{"compound": "Al₄HfTiO₁₀", "space_group": "Amm2", "method": "PBE0-1/3", "calculated band gap Eg [eV]": 6.67}